Q: What does LAK with a full core hole on r2SCAN geometries give for an O atom (neighbours In at 2.09 Å (which has 6 O), In at 2.10 Å (5 O), In at 2.11 Å (6 O)) in amorphous 4:1:1 indium-gallium-zinc oxide (no defects, quench #5, broadening = 1 eV, energy calibrated to expt. ZnO peak) (remark: not checked against measurements; a learned potential made the glass)?
A: The X-ray absorption cross-section σ at O K-edge peak 1 of 2 is 1.08 Mb and the O K-edge XANES peak height (absolute cross section, 2nd of 2 peaks) is 0.74 Mb.

Q: What does LAK on r2SCAN geometries give for an In atom (bonded to 6 O; 3.71 Å from the defect) at interstitial H (charge -1; as a hydroxyl; nearest metals Zn at 2.2 Å, In at 2.4 Å, Zn at 2.4 Å, Zn at 2.7 Å and Zn at 3.0 Å) in amorphous 1:1:2 indium-gallium-zinc oxide (remark: such values missed their lab check, which had only other elements; a learned potential made the glass; it may ionize in a larger cell; metals trap two of the electrons, and in HSE06 such forms are almost never as stable as charge +1)?
A: The C_Q (e²qQ/h) of ¹¹⁵In is 127 MHz.

Q: What does r2SCAN+rVV10 give for (Sr, Zr) co-substituted perovskite BaTiO3 (1 Sr on Ba sites and 1 Zr on Ti sites per 8 formula units) (one special quasirandom structure, stress-free) (remark: not checked against measurements)?
A: The excess energy over a mechanical mixture of 0.875 perovskite BaTiO3 and 0.125 perovskite SrZrO3 is -7.7 meV per formula unit.

Q: What does r2SCAN+rVV10 give for Cl at the coincidence interface of Cu(111) with two sheets of 2H-MoS2 (most stable site, solute coverage 1 atom per 1.04 nm², 19:12 coincidence cell, 6.6° rotation, MoS2 strained -0.2% and -0.2%) (remark: an idealized interface, with no sites tried inside the MoS2)?
A: The smallest Cl-Cu spacing around the Cl solute is 2.56 angstrom, the smallest Cl-S spacing around the Cl solute is 3.05 angstrom, the QTAIM charge of the Cl solute is -0.60 e, the μ_Hirshfeld(Cl solute) is 0.00 μB and the Cl solute Voronoi volume is 13.8 Å3.

Q: What does PBEsol ΔSCF on r2SCAN+rVV10 geometries give for a C atom (bonded to 3 H and O; one of 4 alike) of intact adsorbed Hf(OMe)4 on a-Si2N2O terminated by NH2 (1.7 nm⁻²), OH (3.4 nm⁻²) and NH (3.4 nm⁻²) (surface coverage 0.85 nm⁻²) (remark: its lab check passed, but had no case like this; one small patch, and a learned potential made the glass; the surface is metastable, as it has a lower form)?
A: The C 1s binding energy (referenced to the vacuum level of the adsorbate-free surface, calibrated to one measured line) is 291.12 eV.

Q: What does r2SCAN on HSE06 geometries give for the vacancy-aluminum pair (V(O)–Al(Si)) in ZrSiO4 in I4_1/amd (charge 0, spin 1/2, about Cs symmetry, nucleus: Zr with 8 O at 2.12 to 2.28 Å, 3.63 Å from the atom with the most spin) (remark: the isotropic part is numerically unsure by about 3 MHz; the isotropic part lacks core polarization; in a test radical the isotropic part was over 25% off the all-electron value)?
A: The isotropic hyperfine parameter a for zirconium-91 is -13.3 MHz.

Q: What does rev-vdW-DF2 give for SiH3F* → SiH3* + F* on Ir(100) (remark: this method missed its lab check; it probably has a faster way to split; only an estimate, as no saddle converged; a reactant or product has no intact minimum)?
A: The TS energy vs. gas-phase reactant is -0.14 eV.

Task: estimate the PBEsol ΔSCF on HSE06 geometries result for an Al atom (bonded to 1 H at 1.76 Å and 4 N at 1.93 to 2.00 Å; bonded to the added H; 0.9 Å into the Al0.25Ga0.75N from the interface at the N face (000-1) of GaN) at interstitial H (charge -1; 0.3 Å into the Al0.25Ga0.75N from the interface at the N face (000-1) of GaN) in a stack of pseudomorphic Al0.25Ga0.75N on GaN(0001) (remark: atoms' shifts narrowly missed their lab check; one small model of the interface; the alloy is an ordered stand-in; the frozen core made Al's shifts 12% off in test molecules).
Answer: Al 2p core-level shift relative to the same atom in the defect-free structure -0.61 eV and Al 2p core-level shift in the initial-state approximation, with respect to the same atom in the absence of the defect -0.52 eV